Within optB88-vdW, neutral $\mathrm{C_{i}}$ in AlZr$_{3}$C (space group #63) (30-atom simulation cell) is found to have a DOS near E$_{F}$ (about ±0.4 eV) of 0.660 states/eV per atom.
Neutral $\mathrm{V_{Si}}$ in Mn$_{2}$TaSi (space group #225) (32-atom simulation cell) was studied in PBEsol, where its DOS near E$_{F}$ (about ±0.4 eV) equals 0.828 states/eV per atom, its spin polarisation near the Fermi level equals -57.51 %, its total spin magnetic moment of the cell equals 11.75 μ_B and its highest spin magnetic moment among all atomic sites equals 1.028 μ_B.
$\mathrm{As_{Co}}$ (6-fold site) in Co$_{7}$Ti$_{4}$Ge$_{6}$ (space group #229) (substituted fraction x = 1/14) was studied in r2SCAN, where its DOS near E$_{F}$ (about ±0.4 eV) equals 0.617 states/eV per atom, its spin polarisation near the Fermi level equals -4.61 % and its highest spin magnetic moment among all atomic sites equals 1.323 μ_B.
Neutral $\mathrm{Al_{Au}}$ in AlAu$_{4}$ (space group #87) (25-atom simulation cell) was studied in HSE06, where its DOS near E$_{F}$ (about ±0.4 eV) equals 0.226 states/eV per atom.
Within PBEsol+SOC, beta′-Mg$_{9}$Si$_{5}$ is found to have a DOS near E$_{F}$ (about ±0.4 eV) of 0.128 states/eV per atom.
Within r2SCAN, In$_{2}$Ag$_{4}$Au$_{5}$ (space group #55) is found to have a DOS near E$_{F}$ (about ±0.4 eV) of 0.261 states/eV per atom.
Within r2SCAN+SOC, $\mathrm{Ge_{Si}}$ (6-fold site) in Sc$_{3}$Si$_{5}$ (space group #157) (substituted fraction x = 1/15) is found to have a DOS near E$_{F}$ (about ±0.4 eV) of 0.357 states/eV per atom.
Within HISS, Rh substituting for Sn in A15 V3Sn (space group Pm-3n) (12.5% Rh) is found to have a DOS near E$_{F}$ (about ±0.4 eV) of 0.707 states/eV per atom.
Neutral $\mathrm{W_{i}}$ in WNbS$_{2}$Se$_{2}$ (space group #156) (48-atom simulation cell) was studied in LDA, where its DOS near E$_{F}$ (about ±0.4 eV) equals 0.472 states/eV per atom.
Neutral $\mathrm{Rh_{W}}$ in Rh$_{5}$W (space group #189) (36-atom simulation cell) was studied in PBEsol, where its DOS near E$_{F}$ (about ±0.4 eV) equals 1.099 states/eV per atom.
Pt$_{2}$NiCo$_{5}$ (space group #38) was studied in r2SCAN, where its DOS near E$_{F}$ (about ±0.4 eV) equals 0.864 states/eV per atom, its spin polarisation near the Fermi level equals -67.74 %, its highest spin magnetic moment among all atomic sites equals 2.048 μ_B and its mixing energy relative to Co$_{5}$Pt$_{3}$ and Co$_{5}$Ni$_{3}$ in the Cmmm structure equals 2.763 meV per atom.
Within PBEsol, W5Ta4 (space group I4/mmm) is found to have a DOS near E$_{F}$ (about ±0.4 eV) of 0.625 states/eV per atom.
Zn$_{4}$LaMg$_{8}$ (space group #139) was studied in r2SCAN (remark: doubtful), where its DOS near E$_{F}$ (about ±0.4 eV) equals 0.324 states/eV per atom.
Sn$_{2}$Ge$_{3}$ (space group #15) was studied in r2SCAN+rVV10, where its DOS near E$_{F}$ (about ±0.4 eV) equals 0.077 states/eV per atom.
CoHfGe (space group #129) was studied in BEEF-vdW, where its DOS near E$_{F}$ (about ±0.4 eV) equals 0.721 states/eV per atom.
A neutral Rh vacancy in SrMg2Rh (space group R3m) (32-atom cell) was studied in HSE06, where its DOS near E$_{F}$ (about ±0.4 eV) equals 0.428 states/eV per atom.
Cu$_{2}$LaO$_{4}$ (space group #88) was studied in PBEsol, where its DOS near E$_{F}$ (about ±0.4 eV) equals 0.402 states/eV per atom, its spin polarisation near the Fermi level equals 10.04 % and its highest spin magnetic moment among all atomic sites equals 0.219 μ_B.
Within r2SCAN, neutral $\mathrm{C_{i}}$ in SnAg$_{2}$Mg (space group #123) (32-atom simulation cell) is found to have a DOS near E$_{F}$ (about ±0.4 eV) of 0.298 states/eV per atom.
Within r2SCAN+rVV10, Ru$_{2}$MoTi$_{3}$ (space group #123) is found to have a DOS near E$_{F}$ (about ±0.4 eV) of 0.648 states/eV per atom.
$\mathrm{Cr_{Fe}}$ in Rh$_{4}$FeSi$_{2}$ (space group #166) (substituted fraction x = 1/4) was studied in HSE06, where its DOS near E$_{F}$ (about ±0.4 eV) equals 0.258 states/eV per atom, its spin polarisation near the Fermi level equals 9.16 %, its total spin magnetic moment of the cell equals 16.29 μ_B and its highest spin magnetic moment among all atomic sites equals 3.608 μ_B.
Within mBEEF, Mo3RuFe8 (space group P3m1) (remark: doubtful) is found to have a DOS near E$_{F}$ (about ±0.4 eV) of 1.054 states/eV per atom, a spin polarisation near the Fermi level of -22.97 % and a highest spin magnetic moment among all atomic sites of 2.667 μ_B.
Neutral $\mathrm{V_{Ni}}$ in AlNiCo$_{2}$ (space group #123) (32-atom simulation cell) was studied in LDA, where its DOS near E$_{F}$ (about ±0.4 eV) equals 1.299 states/eV per atom, its spin polarisation near the Fermi level equals -53.38 %, its total spin magnetic moment of the cell equals 20.61 μ_B and its highest spin magnetic moment among all atomic sites equals 1.199 μ_B.
Within r2SCAN+SOC, $\mathrm{Ba_{La}}$ (next to 2 Si and 4 Te) in La$_{5}$SiTe$_{4}$ (space group #87) (substituted fraction x = 1/20) is found to have a DOS near E$_{F}$ (about ±0.4 eV) of 0.525 states/eV per atom.
Within r2SCAN, a neutral Ti vacancy in Ti2TaNbC4 (space group I4/mmm) (32-atom cell) is found to have a DOS near E$_{F}$ (about ±0.4 eV) of 0.258 states/eV per atom.
Within BEEF-vdW, Hf4V3Fe3W2 (space group R-3m) is found to have a DOS near E$_{F}$ (about ±0.4 eV) of 1.171 states/eV per atom, a spin polarisation near the Fermi level of 2.40 % and a highest spin magnetic moment among all atomic sites of 1.651 μ_B.
NiFeY$_{10}$Te$_{8}$ (space group #83) was studied in PBEsol, where its DOS near E$_{F}$ (about ±0.4 eV) equals 0.688 states/eV per atom and its frequency of the highest optical mode at Γ in the computed cell equals 191.6 cm⁻¹.
$\mathrm{Li_{In}}$ (site 1 of 2) in super-Cmcm InSb (substituted fraction x = 1/12) was studied in PBEsol, where its DOS near E$_{F}$ (about ±0.4 eV) equals 0.383 states/eV per atom.
Within r2SCAN+SOC, W substituting for Ta in TaNbNi2Al4 (space group Cm) (1 in 4) is found to have a DOS near E$_{F}$ (about ±0.4 eV) of 0.672 states/eV per atom.
Within BEEF-vdW, Nb4Se3S3 (space group Pm) is found to have a DOS near E$_{F}$ (about ±0.4 eV) of 0.495 states/eV per atom.
Within HSE06, Nb substituting for Al in C11b Cr2Al (space group I4/mmm) (1 in 9) is found to have a DOS near E$_{F}$ (about ±0.4 eV) of 0.435 states/eV per atom.
A two-dimensional structure of TaS$_{2}$ was studied in MS-B86bl, where its DOS near E$_{F}$ (about ±0.4 eV) equals 0.464 states/eV per atom.
An O_C center in SrHfB2C2 (space group P-3m1, trigonal) (1/8 substitution) was studied in r2SCAN, where its DOS near E$_{F}$ (about ±0.4 eV) equals 0.204 states/eV per atom.